First-principles data

With optB86b-vdW, we obtain for N replacing B (NB) in manganese diboride in P6/mmm (1 in 16) (remark: doubtful: it includes the strain energy of another functional's geometry) a substitutional energy of 1.85 eV.

Calculations on Bi replacing Te (BiTe) in Cs2TeI4 in I4/mmm (1 in 4) with optB88-vdW (remark: doubtful: it includes the strain energy of another functional's geometry) yield a substitutional energy of -0.36 eV.

Calculations on Y replacing Sr (YSr) in In2AuSrGe in I4mm (1 in 5) with N12 (remark: doubtful: it includes the strain energy of another functional's geometry) yield a substitutional energy of 0.36 eV.

With BLYP, we obtain for In2CdZnLa2Mg2 in P-4m2 (remark: doubtful: it includes the strain energy of another functional's geometry) a mixing energy relative to MgLaZnIn and MgLaCdIn in the F-43m structure of 0.349 meV/atom.

With EAM (force field), we obtain for Fe5Pt4Pd in P4/mmm a frequency of the lowest Γ-point optical mode (negative values denote imaginary frequencies) of 40.89 cm^-1.

With r2SCAN+rVV10, we obtain for the GaNi2Ca2C(100) surface in Immm (6.0 Å film) a surface formation energy of 1.57 J m-2.

Calculations on Pd replacing Au (PdAu) (next to 4 Al and 9 Au) in Al5Au7 in C2/m (1 in 21) with r2SCAN+SOC yield a density of states within about 0.4 eV of the Fermi energy of 0.252 states/eV per atom.

With r2SCAN+rVV10, we obtain for Sn replacing Fe (SnFe) in FeAgF4 in Cmcm (1 in 6) (remark: not the ground state) a net spin magnetisation per cell of 24 μ_B and a largest atomic spin magnetic moment of 4.065 μ_B.

Calculations on a neutral Mg antisite on the Al site (MgAl) in AlAgAu4Mg2 in R-3m (32-atom cell) with r2SCAN yield a density of states within about 0.4 eV of the Fermi energy of 0.244 states/eV per atom.

With SCAN+rVV10, we obtain for Nb substituting for Al in MoAl12 in Im-3 (1 in 48) a density of states within about 0.4 eV of the Fermi energy of 0.346 states/eV per atom.

With vdW-DF-cx, we obtain for the (001) surface of LaCoBC in P4/nmm (7.7 Å film) a net spin moment of 0.01 μB per atom.

With HSE06, we obtain for neutral interstitial Th (Th_i) in skutterudite Pt4ThGe12 (34-atom cell, from the pure elements) (remark: doubtful: it includes the strain energy of another functional's geometry) a formation energy of -0.19 eV.